Computed values

Compound & System & Theory & Remark & Result \\
\hline
amorphous oxide with a metal composition of In:Ga:Zn = 4:2:3 & random atom, without defects & LAK ΔSCF on r²SCAN geometries & not checked against measurements; a learned potential made the glass & Zn 2p binding energy minus its mean over Zn atoms in the defect-free film, lowest of 12 sites -0.36 eV; highest of 12 site-resolved zinc 2p binding-energy shifts, with the zinc mean in the defect-free film taken as zero 0.82 eV; site-to-site variation (1σ) in the Zn 2p core-level shift across 12 sites 0.37 eV \\
amorphous gallium-zinc oxide (2:1 Ga:Zn) & Zn atom (neighbours O at 1.87, 1.91, 2.08 and 2.10 Å; nearest metal Ga at 2.68 Å; 2.24 Å from the defect) at interstitial H (charge +1; as a hydroxyl; nearest metals Zn at 2.2 Å, Zn at 2.4 Å, Zn at 2.5 Å, Ga at 2.7 Å and Zn at 2.9 Å) & LAK ΔSCF on r²SCAN geometries & not checked against measurements; a learned potential made the glass; without the cell's charged background, about 0.2 eV higher per unit of positive charge & Zn 2p core-level binding energy shift relative to the Zn average in the defect-free film 0.52 eV \\
amorphous oxide with a metal composition of In:Ga:Zn = 5:1:6 & Zn atom (neighbours O at 1.95, 1.99, 2.01 and 2.06 Å; H at 1.86 Å; nearest metal Zn at 2.85 Å; 1.86 Å from the defect) at interstitial H (charge -1; as H on metal; nearest metals Zn at 1.9 Å, In at 2.0 Å, In at 2.2 Å, Zn at 3.2 Å and Ga at 3.3 Å) & LAK ΔSCF on r²SCAN geometries & not checked against measurements; a learned potential made the glass; usually not the lowest form at this charge; without the cell's charged background, about 0.2 eV higher per unit of positive charge & Zn 2p core-level binding energy shift relative to the Zn average in the defect-free film -0.21 eV \\
a-InGaZnO4 (low density, 4.75 g/cc) & Zn atom (neighbours O at 1.89, 1.93 and 2.01 Å; H at 1.72 Å; nearest metal Ga at 2.90 Å; 1.72 Å from the defect) at interstitial H (charge -1; as H on metal; nearest metals Zn at 1.7 Å, In at 2.2 Å, In at 2.2 Å, Ga at 2.9 Å and In at 3.3 Å) & HSE06 ΔSCF on r²SCAN geometries & not checked against measurements; a learned potential made the glass; usually not the lowest form at this charge; includes a lasting rearrangement of the glass; without the cell's charged background, about 0.2 eV higher per unit of positive charge & Zn 2p core-level binding energy shift relative to the Zn average in the defect-free film -0.63 eV \\
amorphous oxide with a metal composition of In:Ga:Zn = 1:3:6 & Zn atom (neighbours O at 1.92, 1.95 and 2.02 Å; H at 1.65 Å; nearest metal Zn at 2.99 Å; 1.65 Å from the defect) at an O vacancy holding one H (charge -1; as H on metal; the missing O was bonded to 1 In, 2 Ga and 1 Zn; nearest metals Ga at 1.7 Å, Ga at 1.7 Å, Zn at 1.9 Å, In at 2.6 Å and Ga at 3.2 Å) & HSE06 ΔSCF on r²SCAN geometries & not checked against measurements; a learned potential made the glass; metals trap two of the electrons, and in HSE06 such forms are almost never as stable as charge +1; without the cell's charged background, about 0.2 eV higher per unit of positive charge & Zn 2p core-level binding energy shift relative to the Zn average in the defect-free film -0.02 eV \\
amorphous In-Ga-Zn oxide (In:Ga:Zn = 1:1:4) & Zn atom (with a share of the trapped electrons; neighbours O at 1.96, 2.00 and 2.08 Å; nearest metal Zn at 2.58 Å; 5.12 Å from the defect) at interstitial H (charge -1; as a hydroxyl; nearest metals Zn at 2.5 Å, In at 2.5 Å, Zn at 2.6 Å, Zn at 2.6 Å and In at 2.7 Å) & HSE06 ΔSCF on r²SCAN geometries & not checked against measurements; a learned potential made the glass; it may ionize in a larger cell; metals trap two of the electrons, and in HSE06 such forms are almost never as stable as charge +1; includes a lasting rearrangement of the glass; without the cell's charged background, about 0.2 eV higher per unit of positive charge & Zn 2p core-level binding energy shift relative to the Zn average in the defect-free film -0.37 eV \\
a-HfO2/a-InGaZnO4 stack & Zn atom (bonded to 5 O at 1.96 to 2.27 Å; 2.7 Å from the defect's centre; 0.3 Å into the amorphous InGaZnO4 from the interface) at an O vacancy with added H (charge +3; 0.2 Å into the amorphous InGaZnO4 from the interface) in a stack & PBEsol ΔSCF on HSE06 geometries & atoms' shifts narrowly missed their lab check; one small model of the interface; includes a wider rearrangement of the stack; atoms move off their sites; the passivant doesn't stay bonded at the defect & Zn 2p CLS vs. mean BE inside defect-free a-InGaZnO4 -0.18 eV; initial-state Zn 2p CLS vs. the mean line of the defect-free a-InGaZnO4 interior -0.19 eV; Zn 2p CLS, screening part (ref. mean line inside defect-free a-InGaZnO4) 0.01 eV \\
a-Al2O3/a-InGaZn4O7 stack & Zn atom (bonded to 3 O at 1.98 to 2.12 Å and 1 C at 2.00 Å; bonded to the added C; 3.6 Å into the amorphous InGaZn4O7 from the interface) at C on O's site with added H (charge -1; 1.6 Å into the amorphous InGaZn4O7 from the interface) in a stack & PBEsol ΔSCF on HSE06 geometries & atoms' shifts narrowly missed their lab check; one small model of the interface; a lower structure may be missing & Zn 2p binding energy shift with respect to the same atom without the defect -0.40 eV; contribution of initial-state effects to the zinc 2p XPS shift compared with the same atom without the defect -0.03 eV; Zn 2p ΔBE, final-state part (with defect minus without, same atom) -0.37 eV \\
amorphous oxide with a metal composition of In:Ga:Zn = 2:1:3 & Zn atom (with a share of the trapped electrons; neighbours O at 2.04, 2.04 and 2.07 Å; nearest metal Zn at 2.43 Å; 3.61 Å from the defect) at interstitial H (charge -1; as a hydroxyl; nearest metals Zn at 2.3 Å, Zn at 2.4 Å, Zn at 2.5 Å, In at 2.5 Å and Zn at 2.7 Å) & HSE06 ΔSCF on r²SCAN geometries & not checked against measurements; a learned potential made the glass; it may ionize in a larger cell; metals trap two of the electrons, and in HSE06 such forms are almost never as stable as charge +1; includes a lasting rearrangement of the glass; without the cell's charged background, about 0.2 eV higher per unit of positive charge & Zn 2p core-level binding energy shift relative to the Zn average in the defect-free film -0.50 eV \\
amorphous In-Zn oxide (In:Zn = 1:3) & Zn atom (neighbours O at 1.94, 1.98 and 2.04 Å; H at 1.72 Å; nearest metal Zn at 2.60 Å; 1.72 Å from the defect) at interstitial H (charge -1; as H on metal; nearest metals Zn at 1.7 Å, Zn at 1.8 Å, Zn at 2.5 Å, Zn at 2.6 Å and Zn at 3.0 Å) & HSE06 ΔSCF on r²SCAN geometries & not checked against measurements; a learned potential made the glass; usually not the lowest form at this charge; includes a lasting rearrangement of the glass; without the cell's charged background, about 0.2 eV higher per unit of positive charge & Zn 2p core-level binding energy shift relative to the Zn average in the defect-free film 0.28 eV \\
amorphous oxide with a metal composition of In:Ga:Zn = 2:3:1 & Zn atom (neighbours O at 1.93, 1.96, 1.99 and 2.05 Å; nearest metal Ga at 2.98 Å), quenched sample no. 2, free of defects & LAK ΔSCF on r²SCAN geometries & not checked against measurements; a learned potential made the glass & Zn 2p core-level binding energy shift relative to the Zn average in the defect-free film 0.12 eV \\
amorphous oxide with a metal composition of In:Ga:Zn = 5:1:3 & Zn atom (neighbours O at 1.94, 2.02 and 2.03 Å; H at 1.65 Å; nearest metal Zn at 2.87 Å; 1.65 Å from the defect) at interstitial H (charge -1; as H on metal; nearest metals Zn at 1.7 Å, In at 1.8 Å, Zn at 2.6 Å, Zn at 3.1 Å and Ga at 3.2 Å) & LAK ΔSCF on r²SCAN geometries & not checked against measurements; a learned potential made the glass; usually not the lowest form at this charge; without the cell's charged background, about 0.2 eV higher per unit of positive charge & Zn 2p core-level binding energy shift relative to the Zn average in the defect-free film -0.06 eV \\